Computed values

crystal; symmetry; theory; formation energy from the elements [eV atom⁻¹]
LiVRuSi; F-43m; DFT-r2SCAN; -0.54
TiRh2Cu; P4/mmm; DFT-r2SCAN; -0.58
Nb6VGa; Pm-3; DFT-r2SCAN; -0.14
TlAlP₂O₇; P2₁/c, no. 14; DFT-r2SCAN; -2.50
V₄Mn₃Co; Pmmm, no. 47; DFT-r2SCAN; -0.17
KMg₃In₂; Immm, no. 71; DFT-r2SCAN; -0.14
Pd₄Cu₅Ge; P1̄, no. 2; DFT-r2SCAN; -0.21
Y₆Si₂AsTe₃; C2/m, no. 12; r²SCAN+rVV10; -1.49
Ti₂FeGe₂; P4/mbm, no. 127; DFT-r2SCAN; -0.50
Cm₆IrCl₁₁; C2/m, no. 12; r²SCAN+rVV10; -2.24
Cr3RhIr2; Imma; DFT-r2SCAN; -0.21
ordered Hf₁.₅Zr₀.₅Ru; P4/mmm, no. 123; DFT-r2SCAN; -0.54